First-principles data

1. Hf18.6Lu14.5Si4.1O54.7N8.2 glass: r²SCAN with HSE06's shift (remark: a learned potential made the glass) calculated Tauc gap 4.23 eV, refractive index at 633 nm 2.096
2. amorphous Ge24Te76: r2SCAN (remark: a learned potential made the glass) static dielectric constant 26.5
3. germanium-silicon-tellurium-selenium glass (46 at.% Ge, 17 at.% Si, 10 at.% Te and 27 at.% Se): r²SCAN with HSE06's shift (remark: a learned potential made the glass; this method failed a lab check: Tauc gap, between like materials) calculated Tauc gap 0.840 eV
4. germanium-arsenic-tellurium glass (22 at.% Ge, 13 at.% As and 65 at.% Te): r²SCAN+rVV10 (remark: a learned potential made the glass) density 5.332 g/cm³, Young's modulus 19.4 GPa, mean coordination 2.65, mean bond length 2.660 Å, formation energy 0.0718 eV/atom
5. Y35.1Zr4.7Mg3O41.1N16 glass: r²SCAN+rVV10 (remark: a learned potential made the glass) density 5.082 g/cm³, Young's modulus 118 GPa, mean coordination of the cations 5.72, mean bond length 2.278 Å, formation energy -3.09 eV/atom
6. amorphous Al90Hf10 oxide: r²SCAN with HSE06's shift (remark: a learned potential made the glass) calculated Tauc gap 6.07 eV, refractive index at 633 nm 1.726
7. germanium-antimony-tellurium-selenium glass (9 at.% Ge, 55 at.% Sb, 8 at.% Te and 28 at.% Se): r²SCAN with HSE06's shift (remark: a learned potential made the glass) refractive index at 1550 nm 4.862
8. Si39.1Ca2.1O15.9N42.9 glass: r²SCAN+rVV10 (remark: a learned potential made the glass) density 2.906 g/cm³, Young's modulus 195 GPa, mean coordination of the cations 4.15, mean bond length 1.785 Å, formation energy -1.53 eV/atom